Relaxed structures from a DFT study of O on S's site in Ge4Se3S (P-1)

They can include metastable forms and reference structures, such as a clean host or a free molecule. Learned potentials proposed many of the starting structures, and made any amorphous part.

A periodic cell (Ge32OS7Se24), relaxed in r2SCAN+rVV10:
64
Lattice="-11.7588 0.0165 -0.0215 3.5389 -2.9523 -10.8487 -3.7098 -11.5476 0.0072" pbc="T T T"
Ge -11.746 -13.43 -9.503
Ge -5.871 -13.425 -9.523
Ge -6.947 -7.668 -9.541
Ge -1.073 -7.663 -9.517
Ge -9.301 -10.579 -9.422
Ge -3.426 -10.571 -9.423
Ge -4.501 -4.794 -9.449
Ge 1.37 -4.809 -9.411
Se -8.366 -13.813 -9.205
Se -2.485 -13.826 -9.202
Se -5.948 -10.895 -9.217
Se -0.066 -10.921 -9.179
Se -9.443 -8.045 -9.215
Se -3.569 -8.038 -9.225
Se -7.028 -5.131 -9.235
Se -1.154 -5.135 -9.203
S -9.919 -5.152 -7.06
S -4.059 -5.14 -7.061
S -8.864 -10.923 -7.046
S -2.988 -10.921 -7.047
Se -6.521 -7.989 -7.024
Se -0.64 -8.008 -7.01
Se -7.608 -2.245 -7.005
Se -1.734 -2.209 -7.018
Ge -7.53 -4.788 -6.763
Ge -8.798 -13.34 -6.702
Ge -2.921 -13.341 -6.703
Ge -12.358 -10.53 -6.717
Ge -6.474 -10.535 -6.721
Ge -9.877 -7.566 -6.72
Ge -3.997 -7.564 -6.726
Ge -1.679 -4.754 -6.716
Ge -7.891 -6.95 -4.203
Ge -5.42 -3.985 -4.204
Ge -10.273 -9.755 -4.142
Ge -4.348 -9.725 -4.135
Ge -2.006 -6.9 -4.15
Ge -3.113 -1.155 -4.139
Ge -11.08 -3.815 -4.017
Ge -9.068 -1.409 -4.027
Se -5.366 -6.524 -3.855
Se -11.24 -6.422 -3.856
Se -10.236 -12.303 -3.833
Se -4.308 -12.271 -3.81
S -7.866 -9.352 -3.813
S -1.963 -9.338 -3.808
S -3.043 -3.581 -3.817
O -9.214 -3.32 -3.45
Se -10.765 -9.348 -1.656
Se -8.376 -6.348 -1.737
Se -6.055 -3.582 -1.742
Se -4.888 -9.365 -1.645
Se -2.47 -6.447 -1.646
Ge -8.625 -3.795 -1.601
Se -11.887 -3.551 -1.59
Se -3.562 -0.675 -1.645
Se -9.462 -0.628 -1.599
Ge -13.289 -9.633 -1.455
Ge -7.414 -9.685 -1.439
Ge -10.842 -6.812 -1.374
Ge -2.655 -3.92 -1.437
Ge -6.062 -1.073 -1.361
Ge -4.973 -6.835 -1.344
Ge -0.206 -1.029 -1.287

A periodic cell (Ge32OS7Se24, charge +2), relaxed in r2SCAN+rVV10 with forces of up to 0.11 eV/Å left:
64
Lattice="-11.7588 0.0165 -0.0215 3.5389 -2.9523 -10.8487 -3.7098 -11.5476 0.0072" pbc="T T T"
Ge -7.045 -7.57 -9.594
Ge -11.796 -13.395 -9.521
Ge -5.905 -13.407 -9.527
Ge -1.067 -7.632 -9.508
Ge -9.333 -10.569 -9.425
Ge -3.446 -10.561 -9.427
Ge 1.317 -4.767 -9.438
Ge -4.55 -4.74 -9.415
Se -2.535 -13.778 -9.25
Se -8.419 -13.775 -9.223
Se -5.971 -10.867 -9.243
Se -9.506 -8.018 -9.247
Se -3.572 -8.019 -9.198
Se -7.082 -5.059 -9.241
Se -1.192 -5.111 -9.199
Se -0.102 -10.9 -9.137
S -8.894 -10.88 -7.058
S -3.039 -10.898 -7.057
S -9.978 -5.121 -7.079
S -4.104 -5.08 -7.056
Se -6.532 -7.954 -7.019
Se -0.656 -7.988 -6.973
Se -7.668 -2.216 -6.984
Se -1.777 -2.189 -7.036
Ge -2.963 -13.345 -6.757
Ge -9.904 -7.527 -6.777
Ge -7.604 -4.749 -6.777
Ge -8.84 -13.3 -6.702
Ge -6.498 -10.537 -6.726
Ge -0.696 -10.508 -6.701
Ge -4.021 -7.486 -6.685
Ge -1.705 -4.73 -6.713
Ge -7.694 -7.045 -4.657
Ge -12.599 -12.408 -4.506
Ge -10.181 -9.642 -4.237
Ge -4.35 -9.782 -4.148
Ge -2.091 -6.897 -4.081
Ge -5.456 -3.931 -4.141
Ge -3.141 -1.117 -4.135
S -7.774 -9.365 -3.969
Se -10.177 -12.183 -3.921
Se -5.311 -6.48 -3.894
Se -4.343 -12.327 -3.832
S -1.971 -9.348 -3.795
Se -11.324 -6.476 -3.791
S -3.086 -3.531 -3.768
Ge -10.597 -4.074 -3.688
O -8.962 -4.621 -2.74
Se -8.495 -6.342 -1.932
Se -9.41 -0.807 -1.903
Se -10.714 -9.387 -1.705
Se -4.886 -9.357 -1.662
Ge -7.409 -9.541 -1.591
Se -2.537 -6.461 -1.578
Se -5.934 -3.51 -1.613
Se -3.628 -0.521 -1.642
Ge -13.227 -9.833 -1.464
Se -11.861 -3.583 -1.534
Ge -5.031 -6.849 -1.374
Ge -2.663 -3.913 -1.387
Ge -0.134 -1.057 -1.351
Ge -6.122 -0.958 -1.366
Ge -10.944 -6.903 -1.285
Ge -8.315 -3.923 -0.915

A periodic cell (Ge32OS7Se24, charge +1, atomic moments summing to 0.5 μB), relaxed in r2SCAN+rVV10 with forces of up to 0.18 eV/Å left:
64
Lattice="-11.7588 0.0165 -0.0215 3.5389 -2.9523 -10.8487 -3.7098 -11.5476 0.0072" pbc="T T T"
Ge 1.104 -4.492 -10.267
Ge -11.739 -13.351 -9.551
Ge -5.893 -13.393 -9.521
Ge -0.972 -7.596 -9.493
Ge -3.417 -10.593 -9.448
Ge -9.353 -10.388 -9.391
Ge -7.032 -7.582 -9.443
Ge -4.578 -4.723 -9.426
Se -2.489 -13.695 -9.262
Se -1.191 -5.076 -9.253
Se -8.391 -13.754 -9.234
Se -5.945 -10.867 -9.201
Se -3.519 -8.018 -9.204
Se -7.11 -5.069 -9.187
Se -0.069 -10.865 -9.111
Se -9.482 -7.838 -9.022
S -3.013 -10.897 -7.058
S -4.103 -5.082 -7.051
S -8.863 -10.866 -7.035
Se -6.537 -7.938 -6.967
Se -0.706 -7.924 -6.971
Se -7.584 -2.166 -7.015
Se -1.742 -2.169 -7.001
Ge -8.786 -13.261 -6.716
Ge -2.926 -13.311 -6.733
Ge -6.482 -10.499 -6.712
S -9.786 -5 -6.669
Ge -7.378 -4.686 -6.69
Ge -1.67 -4.696 -6.749
Ge -12.422 -10.514 -6.583
Ge -4.052 -7.451 -6.618
Ge -9.977 -7.497 -6.412
O -9.682 -4.432 -5.111
Ge 0.261 -4.173 -4.426
Ge -8.855 -1.319 -4.312
Ge -3.042 -1.232 -4.236
Ge -4.389 -9.753 -4.1
Ge -10.203 -9.748 -4.111
Ge -2.116 -7.022 -4.097
Ge -7.886 -6.918 -4.128
Ge -5.452 -3.98 -4.073
Se -4.274 -12.299 -3.879
Se -10.119 -12.277 -3.836
S -2.017 -9.388 -3.758
Se -11.393 -6.618 -3.841
Se -5.377 -6.511 -3.802
S -3.032 -3.605 -3.806
S -7.837 -9.326 -3.742
Se -11.605 -3.637 -1.828
Se -9.399 -0.72 -1.767
Se -10.761 -9.367 -1.623
Se -4.876 -9.35 -1.609
Se -8.382 -6.462 -1.627
Se -2.438 -6.471 -1.574
Se -5.905 -3.588 -1.568
Se -3.597 -0.638 -1.64
Ge -2.393 -3.953 -1.456
Ge -13.277 -9.765 -1.397
Ge -7.398 -9.611 -1.36
Ge -0.069 -1.169 -1.427
Ge -10.873 -6.845 -1.289
Ge -4.937 -6.821 -1.27
Ge -6.132 -1.073 -1.32
Ge -8.212 -4.146 -0.611

A periodic cell (Ge72OS17Se54), relaxed in r2SCAN+rVV10:
144
Lattice="7.2487 8.5952 -10.8559 7.1351 8.7137 10.8612 10.3895 -8.62 10.8881" pbc="T T T"
S 5.536 6.381 -7.058
Se 7.837 9.287 -6.984
Ge 7.924 6.734 -6.769
Ge 7.579 4.634 -4.172
Ge 10.033 7.574 -4.168
Ge 12.338 10.399 -4.126
Se 10.108 5.023 -3.864
S 12.405 7.968 -3.812
Se 7.109 5.161 -1.707
Se 9.414 7.942 -1.708
Se 4.714 2.183 -1.645
Se 10.586 2.157 -1.644
Se 13.01 5.058 -1.626
Ge 6.847 7.726 -1.573
Se 11.919 10.83 -1.633
Ge 13.94 1.824 -1.424
Ge 2.184 1.857 -1.448
Ge 8.058 1.857 -1.443
Ge 4.626 4.723 -1.373
Ge 10.494 4.691 -1.358
Ge 12.838 7.601 -1.442
Ge 9.404 10.462 -1.36
Ge 11.76 13.377 -1.446
Ge 6.054 1.061 1.345
Ge 10.84 6.832 1.338
Ge 15.654 12.581 1.344
Ge 17.824 1.031 1.396
Ge 11.941 1.053 1.357
Ge 8.489 3.927 1.423
Ge 14.372 3.91 1.438
Ge 16.73 6.807 1.366
Ge 13.289 9.684 1.429
Se 3.544 0.688 1.631
Se 9.431 0.687 1.634
Se 15.317 0.667 1.641
Se 5.964 3.598 1.625
Se 11.846 3.586 1.636
Se 8.331 6.469 1.615
Se 14.217 6.454 1.632
Se 16.646 9.343 1.647
Se 10.759 9.365 1.625
Se 13.14 12.23 1.628
Se 15.579 15.118 1.613
Se 17.727 3.563 1.678
S 4.139 -2.217 3.799
S 10.035 -2.217 3.818
Se 6.466 0.721 3.847
S 14.794 3.549 3.81
S 3.046 3.553 3.803
S 8.926 3.563 3.795
Se 5.382 6.49 3.849
Se 11.255 6.486 3.842
S 7.845 9.335 3.797
S 13.718 9.323 3.8
Se 12.349 0.711 3.86
Se 17.138 6.463 3.872
Se 10.181 12.264 3.851
Se 16.056 12.252 3.852
Ge 6.525 -1.83 4.136
Ge 12.418 -1.844 4.147
Ge 3.119 1.128 4.13
Ge 8.993 1.14 4.124
Ge 14.877 1.123 4.133
Ge 5.436 3.938 4.119
Ge 11.312 3.935 4.124
Ge 7.912 6.907 4.11
Ge 13.779 6.898 4.123
Ge 19.668 6.883 4.148
Ge 10.23 9.708 4.119
Ge 16.104 9.697 4.132
Ge 12.71 12.668 4.123
Ge 17.18 3.915 4.157
Ge 6.199 -3.982 6.737
Ge 12.102 -3.948 6.746
Ge 8.666 -1.011 6.73
Ge 10.987 1.801 6.744
Ge 7.569 4.769 6.717
Ge 13.443 4.763 6.746
Ge 9.898 7.575 6.724
Ge 15.777 7.561 6.734
Ge 18.255 10.523 6.729
Ge 12.361 10.556 6.728
Ge 19.3 4.713 6.751
Ge 14.828 -0.906 6.867
Ge 16.818 1.489 6.877
Se 8.727 -3.564 7.013
Se 14.642 -3.517 7.029
Se 7.622 2.216 6.997
Se 13.507 2.214 7.043
Se 19.357 2.151 7.043
Se 12.425 7.997 7.001
Se 18.305 7.969 7.013
S 14.752 10.935 7.049
S 11.055 -0.625 7.062
S 9.957 5.15 7.052
S 15.831 5.132 7.066
S 21.699 5.11 7.076
S 20.641 10.902 7.066
O 16.687 -0.429 7.456
Se 9.218 -6.443 9.234
Se 11.646 -3.532 9.239
Se 8.116 -0.657 9.218
Se 10.537 2.248 9.232
Se 7.038 5.111 9.206
Se 12.913 5.12 9.233
Se 18.796 5.094 9.238
Se 9.466 8.024 9.216
Se 15.335 8.025 9.225
Se 21.223 7.993 9.242
Se 13.992 -0.649 9.286
Se 16.403 2.25 9.304
Ge 11.464 -0.992 9.429
Ge 10.386 4.793 9.423
Ge 16.268 4.796 9.434
Ge 9.132 -3.908 9.513
Ge 8.024 1.879 9.499
Ge 6.955 7.648 9.495
Ge 18.713 7.631 9.515
Ge 12.823 7.658 9.504
Ge 13.893 1.885 9.562
Ge 15.362 -1.78 12.234
Ge 14.287 3.995 12.229
Ge 20.16 3.987 12.236
Ge 13.004 -4.702 12.322
Ge 11.924 1.078 12.306
Ge 17.796 1.082 12.316
Ge 22.609 6.84 12.32
Ge 10.858 6.86 12.287
Ge 16.73 6.858 12.306
Se 12.85 -2.156 12.514
Se 15.27 0.755 12.533
Se 11.772 3.626 12.498
Se 17.648 3.628 12.519
Se 14.205 6.53 12.512
Se 20.084 6.522 12.521
S 12.351 0.714 14.678
Se 14.689 3.655 14.731
Ge 14.738 1.099 15.018
Ge 11.339 4.07 14.987
Ge 17.22 4.069 15.01
Ge 14.407 -1.058 17.606
Ge 16.892 1.931 17.606
Se 16.937 -0.629 17.882
S 19.279 2.324 17.935

A periodic cell (Ge32OS7Se24), relaxed in r2SCAN+rVV10:
64
Lattice="-11.7588 0.0165 -0.0215 3.5389 -2.9523 -10.8487 -3.7098 -11.5476 0.0072" pbc="T T T"
Ge -5.906 -13.41 -9.569
Ge -1.007 -7.603 -9.562
Ge -11.765 -13.407 -9.545
Ge -9.311 -10.569 -9.454
Ge -3.448 -10.618 -9.48
Ge -6.979 -7.621 -9.516
Ge 1.342 -4.776 -9.433
Ge -4.563 -4.75 -9.446
Se -8.402 -13.79 -9.234
Se -2.506 -13.797 -9.201
Se -5.971 -10.876 -9.235
Se -0.074 -10.895 -9.213
Se -9.445 -8.03 -9.218
Se -3.528 -8.048 -9.24
Se -7.074 -5.101 -9.222
Se -1.174 -5.097 -9.19
S -8.865 -10.905 -7.063
S -3.009 -10.872 -7.103
S -9.957 -5.114 -7.072
S -4.118 -5.085 -7.063
Se -1.782 -2.178 -7.063
Se -6.551 -7.961 -7.015
Se -0.662 -7.975 -7.043
Se -7.643 -2.2 -7.033
Ge -8.835 -13.314 -6.696
Ge -2.986 -13.276 -6.712
Ge -6.478 -10.53 -6.723
Ge -0.614 -10.521 -6.718
Ge -9.914 -7.52 -6.699
Ge -7.582 -4.733 -6.739
Ge -1.713 -4.709 -6.689
Ge -4.079 -7.452 -6.608
Ge -10.261 -9.812 -4.161
Ge -7.892 -6.932 -4.181
Ge -11.197 -3.757 -4.22
Ge -9.193 -1.352 -4.246
Ge -4.342 -9.709 -4.129
Ge -1.946 -6.923 -4.13
Ge -5.489 -3.953 -4.113
Ge -3.182 -1.13 -4.129
Se -10.231 -12.356 -3.862
Se -11.196 -6.459 -3.879
Se -5.354 -6.51 -3.886
O -9.468 -3.156 -3.943
Se -4.353 -12.247 -3.843
S -7.863 -9.339 -3.82
S -1.962 -9.345 -3.797
S -3.113 -3.547 -3.809
Se -10.76 -9.387 -1.676
Se -11.81 -3.554 -1.672
Se -9.466 -0.728 -1.687
Se -4.88 -9.356 -1.646
Se -8.321 -6.495 -1.645
Se -2.433 -6.438 -1.648
Se -5.902 -3.612 -1.585
Se -3.588 -0.653 -1.64
Ge -13.275 -9.759 -1.439
Ge -7.415 -9.665 -1.433
Ge -10.837 -6.838 -1.402
Ge -4.929 -6.834 -1.375
Ge -2.56 -3.903 -1.421
Ge -6.1 -1.063 -1.385
Ge -0.186 -1.067 -1.325
Ge -8.206 -4.168 -0.664

A periodic cell (Ge32OS7Se24), relaxed in r2SCAN+rVV10 with forces of up to 0.22 eV/Å left:
64
Lattice="-11.7588 0.0165 -0.0215 3.5389 -2.9523 -10.8487 -3.7098 -11.5476 0.0072" pbc="T T T"
Ge -11.772 -13.446 -9.555
Ge -5.954 -13.425 -9.572
Ge -3.457 -10.639 -9.502
Ge -0.987 -7.661 -9.547
Ge -6.99 -7.491 -9.526
Ge -4.679 -4.755 -9.461
Ge -9.301 -10.518 -9.444
Ge 1.397 -4.799 -9.37
Se -2.52 -13.811 -9.272
Se -8.452 -13.777 -9.231
Se -5.974 -10.894 -9.242
Se -0.062 -10.907 -9.237
Se -3.516 -8.08 -9.226
Se -9.456 -7.967 -9.217
Se -1.142 -5.148 -9.23
Se -7.101 -5.067 -9.109
S -8.861 -10.875 -7.062
S -3.01 -10.907 -7.128
S -4.119 -5.105 -7.077
Se -1.781 -2.22 -7.078
Se -0.67 -8.007 -7.032
Se -6.557 -7.927 -7.019
S -10.138 -5.063 -6.963
Se -7.696 -2.082 -6.999
Ge -2.995 -13.309 -6.806
Ge -8.866 -13.291 -6.689
Ge -0.616 -10.565 -6.742
Ge -6.469 -10.48 -6.728
Ge -9.935 -7.486 -6.678
Ge -1.715 -4.763 -6.747
Ge -4.094 -7.451 -6.612
Ge -8.175 -4.272 -5.716
O -9.319 -3.315 -4.358
Ge -9.112 -1.313 -4.377
Ge 0.509 -3.876 -4.316
Ge -10.244 -9.811 -4.189
Ge -7.878 -6.956 -4.178
Ge -4.351 -9.765 -4.133
Ge -1.969 -6.965 -4.144
Ge -5.441 -3.955 -4.074
Ge -3.12 -1.148 -4.142
Se -10.231 -12.362 -3.884
Se -11.208 -6.481 -3.895
Se -5.355 -6.508 -3.883
Se -4.328 -12.287 -3.793
S -7.852 -9.375 -3.835
S -1.964 -9.39 -3.814
S -3.05 -3.575 -3.811
Se -11.664 -3.621 -1.765
Se -9.393 -0.835 -1.788
Se -10.756 -9.394 -1.701
Se -4.88 -9.367 -1.654
Se -8.324 -6.493 -1.652
Se -2.427 -6.471 -1.654
Se -3.581 -0.673 -1.661
Se -5.864 -3.611 -1.569
Ge -13.25 -9.843 -1.477
Ge -7.415 -9.688 -1.448
Ge -10.831 -6.84 -1.381
Ge -4.933 -6.847 -1.36
Ge -2.454 -3.933 -1.446
Ge -6.084 -1.068 -1.371
Ge -0.07 -1.171 -1.249
Ge -8.182 -4.173 -0.599

A periodic cell (Ge32OS7Se24), relaxed in HSE06:
64
Lattice="-11.7588 0.0165 -0.0215 3.5389 -2.9523 -10.8487 -3.7098 -11.5476 0.0072" pbc="T T T"
Ge -11.746 -13.43 -9.507
Ge -5.87 -13.423 -9.522
Ge -6.957 -7.664 -9.535
Ge -1.081 -7.661 -9.509
Ge -9.316 -10.569 -9.426
Ge -3.441 -10.563 -9.428
Ge -4.513 -4.78 -9.445
Ge 1.362 -4.802 -9.42
Se -8.363 -13.796 -9.208
Se -2.482 -13.818 -9.202
Se -5.963 -10.896 -9.222
Se -0.079 -10.922 -9.183
Se -9.451 -8.035 -9.219
Se -3.574 -8.031 -9.214
Se -7.036 -5.133 -9.247
Se -1.159 -5.135 -9.203
S -8.858 -10.93 -7.065
S -2.985 -10.922 -7.067
S -9.918 -5.154 -7.08
S -4.061 -5.152 -7.074
Se -6.524 -7.985 -7.03
Se -0.649 -8 -7.009
Se -7.624 -2.237 -7.009
Se -1.751 -2.211 -7.025
Ge -7.533 -4.784 -6.784
Ge -8.809 -13.338 -6.71
Ge -2.94 -13.332 -6.711
Ge -12.364 -10.521 -6.729
Ge -6.476 -10.53 -6.733
Ge -9.884 -7.562 -6.727
Ge -4.001 -7.563 -6.723
Ge -1.69 -4.754 -6.728
Ge -7.887 -6.967 -4.202
Ge -5.402 -3.988 -4.186
Ge -10.271 -9.757 -4.133
Ge -4.345 -9.734 -4.121
Ge -1.999 -6.895 -4.147
Ge -3.105 -1.15 -4.139
Ge -11.067 -3.824 -4.001
Ge -9.058 -1.422 -4.014
Se -5.367 -6.528 -3.853
Se -10.223 -12.309 -3.83
Se -4.297 -12.278 -3.801
S -7.871 -9.357 -3.801
S -1.967 -9.321 -3.789
Se -11.228 -6.433 -3.846
S -3.037 -3.562 -3.805
O -9.213 -3.321 -3.425
Se -10.755 -9.346 -1.654
Se -8.369 -6.354 -1.746
Se -6.048 -3.586 -1.738
Se -4.876 -9.357 -1.64
Se -2.463 -6.463 -1.646
Ge -8.623 -3.797 -1.588
Se -11.88 -3.55 -1.583
Se -3.562 -0.685 -1.648
Se -9.465 -0.639 -1.592
Ge -13.278 -9.647 -1.451
Ge -7.401 -9.694 -1.44
Ge -10.832 -6.812 -1.371
Ge -2.642 -3.936 -1.44
Ge -6.061 -1.074 -1.363
Ge -4.965 -6.831 -1.349
Ge -0.201 -1.033 -1.29

A periodic cell (Ge32OS7Se24, charge +2), relaxed in HSE06 with forces of up to 0.24 eV/Å left:
64
Lattice="-11.7588 0.0165 -0.0215 3.5389 -2.9523 -10.8487 -3.7098 -11.5476 0.0072" pbc="T T T"
Ge -7.056 -7.567 -9.566
Ge -11.805 -13.393 -9.51
Ge -5.906 -13.396 -9.532
Ge -1.077 -7.632 -9.504
Ge 1.316 -4.763 -9.454
Ge -9.347 -10.562 -9.424
Ge -3.452 -10.555 -9.413
Ge -4.551 -4.728 -9.41
Se -2.542 -13.774 -9.251
Se -9.517 -8.012 -9.256
Se -7.081 -5.053 -9.257
Se -8.413 -13.764 -9.22
Se -5.979 -10.858 -9.238
Se -3.581 -8.012 -9.187
Se -1.192 -5.112 -9.21
Se -0.11 -10.895 -9.132
S -8.897 -10.888 -7.07
S -3.048 -10.895 -7.051
S -9.972 -5.129 -7.104
S -4.115 -5.086 -7.064
Se -6.537 -7.965 -7.017
Se -0.665 -7.996 -6.978
Se -7.673 -2.21 -6.981
Se -1.783 -2.18 -7.047
Ge -2.968 -13.333 -6.763
Ge -9.911 -7.528 -6.787
Ge -7.603 -4.752 -6.8
Ge -8.838 -13.297 -6.705
Ge -6.506 -10.55 -6.731
Ge -0.71 -10.509 -6.71
Ge -4.021 -7.477 -6.686
Ge -1.725 -4.725 -6.738
Ge -7.67 -7.073 -4.668
Ge -12.587 -12.404 -4.487
Ge -10.188 -9.642 -4.223
Ge -4.346 -9.774 -4.133
Ge -2.088 -6.904 -4.094
Ge -5.441 -3.932 -4.12
Ge -3.127 -1.117 -4.135
S -7.783 -9.378 -3.967
Se -10.164 -12.183 -3.912
Se -5.292 -6.483 -3.903
Se -4.331 -12.313 -3.824
S -1.971 -9.341 -3.791
Se -11.31 -6.505 -3.795
S -3.083 -3.521 -3.753
Ge -10.591 -4.101 -3.672
O -8.961 -4.637 -2.718
Se -8.521 -6.322 -1.936
Se -9.391 -0.805 -1.898
Se -10.717 -9.384 -1.697
Se -4.881 -9.36 -1.654
Ge -7.401 -9.56 -1.589
Se -2.524 -6.458 -1.592
Se -5.923 -3.512 -1.599
Se -3.621 -0.533 -1.645
Ge -13.232 -9.828 -1.471
Se -11.858 -3.586 -1.524
Ge -5.016 -6.849 -1.386
Ge -2.648 -3.915 -1.386
Ge -0.115 -1.065 -1.356
Ge -6.112 -0.958 -1.362
Ge -10.969 -6.901 -1.293
Ge -8.314 -3.899 -0.92

A periodic cell (Ge32OS7Se24, charge +1, net moment 1 μB), relaxed in HSE06 with forces of up to 0.14 eV/Å left:
64
Lattice="-11.7588 0.0165 -0.0215 3.5389 -2.9523 -10.8487 -3.7098 -11.5476 0.0072" pbc="T T T"
Ge 1.078 -4.465 -10.247
Ge -5.899 -13.385 -9.512
Ge -11.752 -13.344 -9.536
Ge -3.433 -10.616 -9.471
Ge -0.976 -7.581 -9.511
Ge -9.362 -10.388 -9.393
Ge -7.031 -7.586 -9.435
Ge -4.58 -4.715 -9.441
Se -2.51 -13.672 -9.261
Se -1.228 -5.056 -9.269
Se -8.397 -13.751 -9.22
Se -5.958 -10.865 -9.213
Se -3.517 -8.035 -9.212
Se -7.11 -5.074 -9.208
Se -0.086 -10.848 -9.134
Se -9.492 -7.839 -9.027
S -3.016 -10.891 -7.086
S -4.118 -5.083 -7.081
S -8.856 -10.866 -7.047
Se -6.544 -7.945 -6.969
Se -0.711 -7.909 -6.985
Se -7.598 -2.177 -7.014
Se -1.756 -2.167 -7.006
Ge -1.701 -4.704 -6.77
Ge -8.804 -13.263 -6.719
Ge -2.944 -13.294 -6.725
Ge -6.478 -10.505 -6.725
Ge -4.058 -7.457 -6.651
Ge -7.351 -4.701 -6.72
Ge -0.662 -10.494 -6.619
S -9.764 -5.026 -6.648
Ge -9.97 -7.529 -6.446
O -9.674 -4.465 -5.105
Ge 0.285 -4.191 -4.43
Ge -8.876 -1.277 -4.227
Ge -3.033 -1.226 -4.212
Ge -10.21 -9.767 -4.076
Ge -4.385 -9.739 -4.088
Ge -2.112 -7.019 -4.088
Ge -7.87 -6.936 -4.126
Ge -5.424 -3.962 -4.06
Se -4.269 -12.283 -3.878
Se -10.132 -12.301 -3.8
Se -11.385 -6.637 -3.842
Se -5.365 -6.504 -3.802
S -3.016 -3.602 -3.797
S -2.021 -9.386 -3.744
S -7.836 -9.331 -3.719
Se -11.607 -3.639 -1.848
Se -9.395 -0.701 -1.728
Se -10.767 -9.373 -1.601
Se -4.873 -9.35 -1.6
Se -8.359 -6.49 -1.623
Se -2.439 -6.465 -1.579
Se -3.592 -0.629 -1.633
Ge -2.38 -3.948 -1.466
Se -5.858 -3.609 -1.547
Ge -13.285 -9.738 -1.387
Ge -0.07 -1.171 -1.435
Ge -7.389 -9.598 -1.342
Ge -10.862 -6.841 -1.303
Ge -4.94 -6.821 -1.287
Ge -6.114 -1.088 -1.292
Ge -8.176 -4.171 -0.627

A periodic cell (Ge32OS7Se24), relaxed in DD-RSH-CAM:
64
Lattice="-11.7588 0.0165 -0.0215 3.5389 -2.9523 -10.8487 -3.7098 -11.5476 0.0072" pbc="T T T"
Ge -11.752 -13.425 -9.513
Ge -5.877 -13.422 -9.531
Ge -6.957 -7.662 -9.546
Ge -1.083 -7.661 -9.518
Ge -4.507 -4.79 -9.453
Ge -9.308 -10.574 -9.431
Ge -3.434 -10.567 -9.432
Ge 1.366 -4.806 -9.421
Se -7.036 -5.126 -9.252
Se -8.371 -13.805 -9.205
Se -2.491 -13.82 -9.203
Se -5.959 -10.89 -9.225
Se -0.076 -10.913 -9.184
Se -9.454 -8.037 -9.216
Se -3.578 -8.035 -9.213
Se -1.16 -5.132 -9.206
S -8.864 -10.924 -7.059
S -2.993 -10.921 -7.059
S -9.919 -5.152 -7.071
S -4.063 -5.146 -7.069
Se -6.527 -7.986 -7.028
Se -0.652 -8.001 -7.008
Se -7.622 -2.238 -7.006
Se -1.749 -2.208 -7.025
Ge -7.531 -4.789 -6.778
Ge -8.805 -13.332 -6.697
Ge -2.933 -13.333 -6.698
Ge -12.369 -10.525 -6.719
Ge -6.48 -10.534 -6.723
Ge -9.884 -7.56 -6.714
Ge -4 -7.559 -6.712
Ge -1.69 -4.756 -6.719
Ge -7.885 -6.967 -4.213
Ge -1.998 -6.9 -4.158
Ge -5.403 -3.983 -4.198
Ge -10.269 -9.758 -4.143
Ge -4.342 -9.731 -4.132
Ge -3.107 -1.156 -4.147
Ge -11.056 -3.824 -4.005
Ge -9.059 -1.43 -4.021
Se -5.361 -6.526 -3.855
Se -10.225 -12.313 -3.83
Se -4.296 -12.277 -3.802
S -7.868 -9.358 -3.807
S -1.963 -9.327 -3.799
Se -11.224 -6.435 -3.846
S -3.037 -3.569 -3.811
O -9.223 -3.312 -3.426
Se -10.757 -9.353 -1.652
Se -8.367 -6.351 -1.747
Se -6.051 -3.59 -1.738
Se -4.88 -9.363 -1.639
Se -2.459 -6.454 -1.649
Ge -8.632 -3.791 -1.605
Se -11.878 -3.556 -1.578
Se -3.555 -0.679 -1.645
Se -9.457 -0.638 -1.591
Ge -7.409 -9.688 -1.434
Ge -13.285 -9.641 -1.45
Ge -10.83 -6.815 -1.36
Ge -2.647 -3.925 -1.434
Ge -6.055 -1.075 -1.355
Ge -4.963 -6.832 -1.34
Ge -0.198 -1.035 -1.28

A periodic cell (Ge32OS7Se24, charge +2), relaxed in DD-RSH-CAM with forces of up to 0.26 eV/Å left:
64
Lattice="-11.7588 0.0165 -0.0215 3.5389 -2.9523 -10.8487 -3.7098 -11.5476 0.0072" pbc="T T T"
Ge -7.057 -7.567 -9.585
Ge -11.805 -13.392 -9.525
Ge -5.907 -13.398 -9.54
Ge -1.076 -7.631 -9.515
Ge 1.32 -4.767 -9.453
Ge -9.343 -10.562 -9.427
Ge -3.449 -10.56 -9.419
Ge -4.55 -4.727 -9.412
Se -2.544 -13.776 -9.254
Se -9.519 -8.01 -9.258
Se -7.082 -5.051 -9.263
Se -8.417 -13.759 -9.22
Se -5.98 -10.858 -9.24
Se -3.583 -8.013 -9.19
Se -1.192 -5.11 -9.21
Se -0.109 -10.894 -9.132
S -8.895 -10.888 -7.066
S -9.972 -5.127 -7.094
S -4.116 -5.086 -7.059
S -3.051 -10.893 -7.047
Se -6.538 -7.963 -7.023
Se -0.668 -7.993 -6.976
Se -7.675 -2.213 -6.983
Se -1.785 -2.179 -7.044
Ge -2.966 -13.331 -6.756
Ge -9.911 -7.528 -6.778
Ge -7.6 -4.755 -6.795
Ge -8.838 -13.297 -6.69
Ge -6.505 -10.548 -6.719
Ge -0.714 -10.51 -6.699
Ge -4.023 -7.478 -6.674
Ge -1.726 -4.727 -6.728
Ge -7.679 -7.064 -4.672
Ge -12.593 -12.432 -4.498
Ge -10.187 -9.651 -4.234
Ge -6.838 -12.665 -4.136
Ge -4.345 -9.774 -4.141
Ge -2.091 -6.899 -4.101
Ge -5.443 -3.931 -4.133
S -7.785 -9.373 -3.971
Se -10.165 -12.194 -3.914
Se -5.292 -6.482 -3.903
Se -4.328 -12.316 -3.824
S -1.971 -9.337 -3.796
Se -11.311 -6.502 -3.798
S -3.084 -3.521 -3.76
Ge -10.575 -4.098 -3.667
O -8.963 -4.636 -2.706
Se -8.517 -6.315 -1.946
Se -9.393 -0.806 -1.894
Se -10.712 -9.383 -1.699
Se -4.88 -9.363 -1.652
Ge -7.404 -9.556 -1.591
Se -2.523 -6.458 -1.588
Se -5.922 -3.512 -1.602
Se -3.62 -0.534 -1.643
Ge -13.231 -9.826 -1.469
Se -11.854 -3.586 -1.521
Ge -5.019 -6.849 -1.379
Ge -2.652 -3.913 -1.385
Ge -6.113 -0.957 -1.355
Ge -10.955 -6.897 -1.282
Ge -0.117 -1.062 -1.345
Ge -8.313 -3.906 -0.911
